Calculated properties

trigonal Pt2PdSe6 (P-31m, no. 162) (P-31m order with 33% unlike pairs) was studied in HSE06+D3(BJ), where its calculated band gap equals 0.00 eV.
Li8SnPbO8 (Amm2) was studied in PBEsol, where its calculated band gap equals 1.86 eV.
Within r2SCAN, cubic Ag3PTe4 (P-43m, no. 215) is found to have a calculated band gap of 0.00 eV.
Experiment gives unstrained CrB (orthorhombic, Bf type, Cmcm) a band gap of 0 eV (metallic, no gap). Within PBEsol, CrB (Cmcm) (+4.5% shear strain between [001] and [100]) is found to have a calculated band gap of 0.00 eV.
Within HSE12s, SiSn (P4122) is found to have a calculated band gap of 0.43 eV.
Within PBE0, rhombohedral calcium fluorosilicate (R-3, no. 148) (+2% uniaxial strain along [0001], other dimensions held) is found to have a calculated band gap of 10.44 eV.
orthorhombic chromium antimonate (Cmmm, no. 65) was studied in HSE12s, where its calculated band gap equals 3.28 eV.
Within vdW-DF3-opt1, Ga5Al3TeSe7 (P3m1) is found to have a calculated band gap of 0.39 eV.
cubic Nb6NiPt (Pm-3, no. 200) was studied in HISS+SOC, where its calculated band gap equals 0.00 eV.
triclinic Sb6SeS5 (P1, no. 1) was studied in TASK, where its calculated band gap equals 0.00 eV.
Within HSE06, C6H23N3NiO7Te (P-1) is found to have a calculated band gap of 3.09 eV.
Within LDA, tetragonal ordered Pb3HgTe0.5S0.5Se3 (I4mm, no. 107) is found to have a calculated band gap of 0.00 eV.